Calculated properties

compound  symmetry  case  functional  remark  CQ(⁹¹Zr) [MHz]  quadrupole asymmetry parameter
monoclinic zirconia  P21/c  vacancy–F defect pair (V_O–F_O), charge 0, spin 1/2, on the O site with 4 Zr at a mean 2.21 Å and the O site with 3 Zr at a mean 2.09 Å, about C1 symmetry, nucleus: Zr with 6 O at 2.06 to 2.26 Å, 3.34 Å from the atom with the most spin  HSE06 hybrid DFT  not checked against measurements  -33.6  0.24